## substitutional La on the Al site at the 180° domain wall lying in the (101̄0) plane of wurtzite AlN, IDB* zigzag wall, q = 0, 185 Å² of wall per defect
r2SCAN+rVV10 results
d_min(La) at the lowest-energy domain-wall site: 2.27 Å
net Bader charge of La at its preferred position at the wall: 1.80 e
minimum La bond length in the lower-energy domain: 2.27 Å
net atomic charge of La from Bader analysis, preferred domain: 1.80 e